Task: estimate the r2SCAN+rVV10//rev-vdW-DF2 result for CH₂C(C)O(a) → CH₂(a) + CCO(a) on the ruthenium (0001) surface (remark: the same calculation in rev-vdW-DF2 missed its lab check).
Answer: ETS − EIS, with the adsorbed reactant as initial state 0.63 eV

Q: What does optB88-vdW//rev-vdW-DF2 give for the elementary step NH₃* → NH₂* + H* on CO-covered Mo(110) with 12.5 preadsorbed CO per nm² (slab area 1.12 × 10⁻¹⁴ cm² per cell) (remark: the same calculation in rev-vdW-DF2 missed its lab check on clean surfaces' barriers)?
A: The ETS − EIS, with the adsorbed reactant as initial state is 1.23 eV and the ETS(covered) − ETS(clean), both relative to the gas phase is 0.68 eV.